Computed values

cubic BP, Er on B's site, in the growth that favours it most, with chemical potentials relative to the elements of -2.96 eV for Er and -0.26 eV for B by r2SCAN with HSE06 band edges (remark: not converged with the cell's size; the defect may not keep this charge in a larger cell; the guest's 4f shell is frozen; not checked against measurements) => formation energy with Fermi level at valence band top (charge -1) 10.70 eV
ferroelectric LiNbO3 (R3c), interstitial Fe, in the growth that favours it most, with chemical potentials relative to the elements of 0 eV for Fe by r2SCAN with HSE06 band edges (remark: a lower state may be missing; an unsure finite-size correction; not checked against measurements) => formation energy with Fermi level at valence band top (charge +6) -12.43 eV
zinc-blende AlSb, K_i, at the chemical-potential limit giving the lowest formation energy, Δμ(K) = -0.99 eV (elemental reference) by r2SCAN+rVV10 with HSE06 band edges + a hydrogenic model with r2SCAN's band mass (remark: a lower state may be missing; not checked against measurements) => formation energy with Fermi level at valence band top (charge 0) 3.18 eV
monoclinic As2Se3 (C2/m, no. 12), Sr_As, 4i lattice site bonded to 3 Se, mean bond length 2.47 Å, best-case growth environment, elemental-referenced chemical potentials of -4.83 eV (Sr) and -0.31 eV (As) by r2SCAN+rVV10 with HSE06 band edges (remark: not checked against measurements) => formation energy with Fermi level at valence band top (charge +1) 1.26 eV, formation energy with Fermi level at valence band top (charge -1) 1.13 eV, formation energy with Fermi level in mid gap 0.60 eV
cubic Sc2O3 (Ia-3), interstitial Ag, in the growth that favours it most, with chemical potentials relative to the elements of 0 eV for Ag by r2SCAN with HSE06 band edges (remark: a lower state may be missing; an unsure finite-size correction; not checked against measurements) => formation energy with Fermi level at valence band top (charge +3) -0.35 eV
zinc-blende GaP (F-43m), Cd on Ga's site, in the growth that favours it most, with chemical potentials relative to the elements of -0.07 eV for Cd and -0.78 eV for Ga by r2SCAN with HSE06 band edges (remark: not checked against measurements) => formation energy with Fermi level at valence band top (charge 0) 1.28 eV, formation energy with Fermi level at valence band top (charge -1) 1.46 eV, formation energy with Fermi level in mid gap 0.33 eV
CdI2-type HfS2, vanadium substitutional on hafnium, dopant-favourable growth limit, (Δμ_V, Δμ_Hf) = (-2.93, -5.1) eV with respect to the elements by r2SCAN+rVV10 with HSE06 band edges (remark: a lower state may be missing; not checked against measurements) => formation energy with Fermi level at valence band top (charge -2) 2.88 eV
YAG (Y3Al5O12), Li_Al, 24d Wyckoff site, 4 O neighbors at an average of 1.77 Å, most favourable growth conditions, Δμ_Li = -2.83 eV and Δμ_Al = -6.85 eV relative to the elemental phases by r2SCAN with HSE06 band edges + a polaron self-interaction correction (remark: not checked against measurements) => formation energy with Fermi level at valence band top (charge -1) 4.85 eV
B-Nb2O5 (C2/c), Ag on Nb's site, with the pure elements as reservoirs by HSE06 (remark: an unsure finite-size correction; a hybrid suits this metal reservoir poorly; not checked against measurements) => formation energy with Fermi level at valence band top (charge +6) 5.10 eV
zinc-blende AlP, Cd_Al, dopant-favourable growth limit, (Δμ_Cd, Δμ_Al) = (-0.07, -1.23) eV with respect to the elements by r2SCAN with HSE06 band edges (remark: not checked against measurements) => formation energy with Fermi level at valence band top (charge -1) 1.86 eV, formation energy with Fermi level in mid gap 0.72 eV
B20 RuSi, K_i, at the chemical-potential limit giving the lowest formation energy, Δμ(K) = 0 eV (elemental reference) by r2SCAN with HSE06 band edges (remark: an unsure finite-size correction; a lower state may be missing; the guest may have taken a host atom's site; not checked against measurements) => formation energy with Fermi level at valence band top (charge +1) 10.78 eV, formation energy with Fermi level at valence band top (charge 0) 11.19 eV, formation energy with Fermi level in mid gap 11.15 eV